{"formula": "bilayer of H-MoSTe (S-Mo-Te from the bottom) in AbA CaC stacking", "case": "atomic planes listed from the bottom, A/B/C for anions and a/b/c for cations", "xc": "LDA", "remark": "not checked against measurements; rough, as the gap is nearly or fully closed", "calculated band gap [eV]": 0.0}
{"formula": "monoclinic ZrO2", "sg": "No. 14", "case": "Ga(Zr)–V(O), lowest-energy structure taken separately for each charge", "xc": "r²SCAN", "remark": "the supercell may bias an open shell's anisotropy; not checked against measurements", "min eig(P_ij), elastic dipole tensor, q = +2, E_F − E_VBM = 0 (positive for expansion) [eV]": -9.6, "P_2 (principal elastic dipole components ordered P_1 ≤ P_2 ≤ P_3, positive = expansive), q = +2, E_F = E_VBM [eV]": -5.0, "largest principal value of the elastic dipole tensor in charge state +2 with the Fermi level at the VBM (positive for lattice expansion) [eV]": 0.9}
{"formula": "ferroelectric orthorhombic HfO2", "case": "Ti(Hf), charge -2, spin 1, about C1 symmetry, nucleus: Hf with 7 O at 2.06 to 2.23 Å, 3.38 Å from the atom with the most spin", "xc": "PBEsol on HSE06 geometries", "remark": "the electron may be partly the host's own", "atomic spin population (Voronoi partitioning) [electrons]": 0.023}
{"formula": "amorphous phase of InGaZnO4 (3 K/ps quench)", "case": "O atom (bonded to 2 In, 1 Ga and 1 Zn at 1.92 to 2.52 Å), defect-free quenched configuration #6", "xc": "r²SCAN", "remark": "such values missed their lab check; a learned potential made the glass", "¹⁷O C_Q [MHz]": -2.39, "EFG asymmetry parameter η": 0.23}
{"formula": "the reaction SiH2I2* → SiH2I* + I* on Ru/Si-terminated CsCl-type RuSi(110) precovered with 2.1 tmm per nm²", "case": "0.97 nm² cell, tmm: trimethylenemethane", "xc": "optB88-vdW//rev-vdW-DF2", "remark": "not checked against measurements; the surface itself rearranges; the layer rearranges into a higher form than its reference, and a lower one may exist; it may split as it lands", "reaction energy relative to isolated adsorbed species, without coadsorbate interactions [eV]": -1.50}
{"formula": "reaction Hf(CH3)2Cp2* + H* → Hf(CH3)Cp2* + CH4* on Hf/N-terminated HfN(100)", "xc": "optB88-vdW//rev-vdW-DF2", "remark": "this method puts whole depositions too far uphill; an adsorbed state has a lower form, perhaps behind a barrier", "reaction energy relative to isolated adsorbed species, without coadsorbate interactions [eV]": -0.47}
{"formula": "Cu", "sg": "No. 225", "case": "ordered alloy with indium at a site fraction x = 1/16 on the copper sublattice, charge-neutral Cu15In supercell (Im-3m) under uniaxial tensile stress along [110]", "xc": "PBEsol", "true tensile stress σ at ε = 1% [GPa]": 1.27, "true tensile stress σ at ε = 2.5% [GPa]": 2.75, "true tensile stress σ at ε = 5% [GPa]": 4.09, "true tensile stress σ at ε = 6.2% [GPa]": 4.39, "true tensile stress σ at ε = 6.8% [GPa]": 4.31, "true tensile stress σ at ε = 7.5% [GPa]": 4.33}
{"formula": "interstitial O near the HfO2/Si(001) interface", "case": "0.6 Å into the Si from interface 2, the lower (001) face of Si against HfO2, bonded to 2 Si at charge 0, bonded to 1 Hf + 1 Si at charge -2, Fermi level at the VBM of Si, against O2 molecules", "xc": "r²SCAN", "remark": "one site in one model; its rebonding leaves an atom further out short of a bond; its depth differs with its charge; not checked against measurements", "formation energy for a defect charge of -2 [eV]": -1.76}
{"formula": "HfO2:Gd (Pca2₁, 6.25% cation-site substitution, 1.56% of O sites vacant for charge balance)", "case": "(001)-oriented film at +1% epitaxial strain, biaxial, one Hf30Gd2O63 special quasirandom structure, uniform switching through the t-phase", "xc": "r²SCAN+rVV10", "remark": "this method missed its lab check; the tetragonal structure is no minimum here, so the path may pass by others; real films switch at far lower fields", "E_c (intrinsic, max. path slope, forward) [MV/cm]": 14.1, "intrinsic coercive field from the maximum slope of the switching path, backward [MV/cm]": 12.2}
{"formula": "α-cristobalite SiO2(101) with 4.9 Q³ silanols/nm²", "case": "O atom (in C5H5MgO3; bonded to 2 O) of the adsorbed product of the step O-Mg(C5H5)* + O3 → O-Mg(C5H5O3)* (earlier: MgCp2 binds at O-H and loses Cp as CpH), θ = 0.61 nm⁻²", "xc": "r²SCAN ΔSCF on r²SCAN+rVV10 geometries", "remark": "not checked against measurements; the product may have lower forms", "initial-state part of the O 1s shift (relative to O bonded to 2 O in gaseous O3) [eV]": -5.39}
{"formula": "wurtzite-structured AlN(0001) thin film with ruthenium (0001) top and bottom electrodes shorted together", "case": "8 cation planes thick, hcp Ru strained to fit the film, abrupt single-domain model, with 2/3 N added for each outermost cation at its top interface, polarized away from the top interface, at the interface that the polarization points toward", "xc": "r²SCAN+rVV10", "remark": "not checked against measurements", "interlayer spacing between the last cation layer of the film and the first electrode layer [Å]": 2.47, "interface-plane rumpling on the electrode side [Å]": 0.08, "net Bader charge on the half of the electrode adjacent to the interface [e/nm²]": -5.66, "mean QTAIM charge of the outermost N atoms in the film [e]": -2.38, "largest outward offset of the film's N from its terminal cation layer [Å]": -0.63}
{"formula": "net deposition reaction 5 Ti(CH3CH(CH3)O)4(gas) + 3 Si2H6(gas) = Ti5Si3(solid) + 20 CH3C(CH3)O(gas) + 13 H2(gas) + 3 SiH4(gas)", "xc": "ωB97M-V with measured sublimation enthalpies and rev-vdW-DF2's formation energy of the solid", "remark": "this method missed its lab check", "ΔH_r at 298 K [eV]": 22.80}
{"formula": "amorphous In-Ga-Zn oxide (In:Ga:Zn = 4:1:1)", "case": "O atom (bonded to 2 In and 1 Zn at 1.97 to 2.13 Å), defect-free, quenched sample 7", "xc": "HSE06 on r²SCAN geometries", "remark": "such values missed their lab check; a learned potential made the glass", "¹⁷O C_Q [MHz]": 5.65}
{"formula": "CH3CH2OH adsorbed on Rh(111) already carrying 3.0 PF3 adsorbates per square nanometre", "case": "in-plane cell area 1.01 nm²", "xc": "rev-vdW-DF2", "adsorbate net charge from Bader charge analysis [e]": 0.10, "change in work function due to adsorption [eV]": -0.57, "largest harmonic frequency of the adsorbed species [cm^-1]": 3550}
{"formula": "gaseous RhFCl2", "case": "name: dichlorofluororhodium", "xc": "G0W0@ωB97X-D3(BJ)//ωB97X-D3(BJ)", "remark": "not checked against measurements", "ionization energy of occupied level 19, counted from the highest, degenerate levels grouped [eV]": 15.1, "ionization energy of occupied level 20, counted from the highest, degenerate levels grouped [eV]": 15.9, "ionization energy of occupied level 21, counted from the highest, degenerate levels grouped [eV]": 16.3, "ionization energy of occupied level 22, counted from the highest, degenerate levels grouped [eV]": 16.4, "ionization energy of occupied level 23, counted from the highest, degenerate levels grouped [eV]": 17.0, "ionization energy of occupied level 24, counted from the highest, degenerate levels grouped [eV]": 25.3}
{"formula": "thermal ALD cycle PtF6 / purge / H2 / purge for Pt on Pt(111)", "case": "doses: 10 Pa for 2 s then 100 Pa for 10 s, with 5 s purges", "xc": "a mean-field microkinetic model on rev-vdW-DF2 (worse than guessing on published processes)", "remark": "this model missed its lab check; the precursor may go on decomposing, so the real window may end far lower; the film may be impure; by-products leave only because the model's crowding weakens their binding", "upper edge of the ALD window within the scanned range of 50 to 400 °C [°C]": 125}
{"formula": "HfZrO4", "sg": "No. 65", "case": "Pd(Zr), at the chemical-potential limit giving the lowest formation energy, Δμ(Pd) = -0.08 eV, Δμ(Zr) = -9.04 eV (elemental references)", "xc": "r²SCAN with HSE06 band edges", "remark": "the host itself is unstable; the chemical potentials are unsure; not checked against measurements", "formation energy at the VBM for charge state 0 [eV]": 1.41, "formation energy at the VBM for charge state -1 [eV]": 3.83, "formation energy at the VBM for charge state -2 [eV]": 6.44, "formation energy at the VBM for charge state -3 [eV]": 10.61, "formation energy at the VBM for charge state -4 [eV]": 14.86, "formation energy with the Fermi level at midgap [eV]": 1.14}
{"formula": "Sr/Hf co-substituted AlN in the layered hexagonal phase, kept flat, with cation-site fractions of 12.5% and 12.5%, respectively", "case": "cell and ions relaxed to zero stress, single Al36Sr6Hf6N48 SQS cell", "xc": "r²SCAN+rVV10", "ECN of N": 4.0, "average bond length of N [Å]": 1.994}
{"formula": "clean Ta(110) surface", "case": "surface Ta atom (bonded to 10 Ta, and to Cl of the adsorbate; level with the adsorbate-free surface's top heavy atom; one of 2 alike) beside the adsorbed product of the step AlCl3 → AlCl2* + Cl*, θ = 0.81 nm⁻²", "xc": "r²SCAN ΔSCF on r²SCAN+rVV10 geometries", "remark": "its lab check passed, but had no case like this; the product may have lower forms", "binding energy of the Ta 4f7/2 photoemission line (zero at the Fermi level, calibrated using one measured line) [eV]": 22.09, "tantalum 4f7/2 core-electron binding energy shift (ΔCEBE) from the same level in the substrate [eV]": 0.52, "initial-state contribution to the Ta 4f7/2 core-level shift relative to the substrate peak [eV]": 0.63, "final-state contribution to the Ta 4f7/2 core-level shift relative to the substrate peak [eV]": -0.11}
{"formula": "wurtzite AlN", "sg": "No. 186", "case": "S(N)–Ti(Al), charge +1, spin 1/2, about Cs symmetry, nucleus: Ti with 4 N at 1.91 to 2.38 Å and 1 S at 2.36 Å, part of the defect and with the most spin", "xc": "HSE06", "remark": "transition-metal guests' couplings missed their lab check; much of the isotropic part may be the PAW potential's error; the orbital term is left out, and may be large", "principal titanium-47 hyperfine parameter closest to zero [MHz]": 23.6, "⁴⁷Ti principal hyperfine coupling constant (intermediate in magnitude) [MHz]": 24.1, "⁴⁷Ti principal hyperfine coupling constant (largest in magnitude) [MHz]": 67.7, "a_iso^core(⁴⁷Ti) [MHz]": 51.0}
{"formula": "amorphous In-Ga-Zn oxide (In:Ga:Zn = 1:2:1)", "case": "O atom (of a hydroxyl; neighbours Ga at 1.89 Å (which has 5 O), Zn at 2.00 Å (4 O); H at 0.976 Å; 0.98 Å from the defect) at interstitial H (charge +1; as a hydroxyl; nearest metals Ga at 2.4 Å, Zn at 2.6 Å, Ga at 2.7 Å, Ga at 3.3 Å and In at 3.4 Å), 1 eV broadening, energy scale calibrated to ZnO's measured peak", "xc": "r²SCAN with a full core hole", "remark": "such values missed their lab check; a learned potential made the glass", "O K-edge absorption onset at a cross section of 0.25 Mb [eV]": 534.09, "O K-edge XAS intensity-weighted average energy (IWAE, 528–548 eV) [eV]": 539.13, "energy of the absorption maximum in the single-peaked O K-edge spectrum [eV]": 537.9}
{"formula": "amorphous InGaO_x (In/Ga = 1/1)", "case": "O atom (bonded to 1 In and 2 Ga; 2.60 Å from the defect) at interstitial H (charge -1; as H on metal; nearest metals In at 1.8 Å, In at 2.1 Å, In at 3.1 Å, Ga at 3.3 Å and Ga at 3.3 Å)", "xc": "LAK on r²SCAN geometries", "remark": "such values missed their lab check; a learned potential made the glass; usually not the lowest form at this charge; includes a lasting rearrangement of the glass", "¹⁷O C_Q [MHz]": 5.03}
{"formula": "clean Mo(110) surface", "case": "band of the Mo-C stretch of CH3 bonded to In and Mo (one mode per cell) at the reacting site after the step InMe3 → InMe2* + Me*, in-plane cell area of 1.1 nm²", "xc": "PBEsol", "remark": "not checked against measurements; the product may have lower forms", "out-of-plane IR intensity per cell [km/mol]": 4.3}
{"formula": "Si0.5Ge0.5(100), with OH on each dimer's Si and H on its Ge, on alternate sides of the row", "case": "recoil ejection of Si(OH) from the surface, kick along the outward normal to the group Si(OH) as a whole, which has 2 Si-Si and 1 Si-Ge bonds to the surface and whose Si lies 2.18 Å below the highest atom, 1.22 nm² cell at 0 K, one trajectory after a recoil of 8.413 eV", "xc": "r²SCAN molecular dynamics", "restoring force on Si(OH) at 103.29 fs [eV/Å]": 0.63, "restoring force on Si(OH) at 130.29 fs [eV/Å]": 0.41}